Simulation summary

## Pt2Sr3O6 (C2/c, monoclinic)
DFT (r2SCAN) results
effective mass of electrons at an angle of 10° to the crystallographic c axis: 2.7 m_e
electron effective mass m* along a direction tilted 10° from the reciprocal axis a*: 6.7 m_e